Computed values

compound	system	method	remark	change in electron barrier height, ΔΦB,n (positive = higher EWF) [eV]
N interstitial in a TiN(001)/monoclinic HfO2(010)/TiN(001) stack containing 7.5 additional O per nm²	9.4×10¹³ defects/cm² in the electrode's outermost atomic layer at interface 1	LAK	one site in one model; only its sign was checked against measurements	0.07